rock-salt AgBr (Fm-3m) (+1% biaxial strain in the (111) plane) was studied in PBEsol, where its lattice parameter a equals 5.683 Å, its crystallographic density D_x equals 6.797 g/cm³, its mean nearest-neighbour distance equals 2.842 Å, its smallest first-neighbour distance of silver equals 2.842 Å, its maximum first-shell bond length around silver equals 2.842 Å and its lattice strain perpendicular to the (111) planes equals -1.550 %. In the lab, unstrained AgBr (bromyrite, Fm-3m) shows a density of 6.5 g/cm³ (calculated from X-ray cell). In the lab, unstrained AgBr (fcc, Fm-3m) shows a = 5.774 Å.